formula	symmetry	system	theory	remark	result	experiment
rocksalt lithium fluoride(001) surface	-	film 4.0 angstroms in thickness	rSCAN	-	IP 8.20 eV	LiF (Fm-3m): ionisation energy 12.3 eV (approximate; called work function, vacuum level to valence band top)
GaPSe4(100) surface	I-4, tetragonal	film 6.0 angstroms in thickness	revPBE	doubtful: it includes the strain energy of another functional's geometry	surface energy 0.27 J m⁻²	-
GeSiN2O	P21, monoclinic	-	PBEsol	-	formation enthalpy -1.14 eV/atom	-
L12 PtNi3	Pm-3m, cubic	Ag_Pt center, substituted fraction x = 1/8	PW91	doubtful: it includes the strain energy of another functional's geometry	substitution energy 1.18 eV	-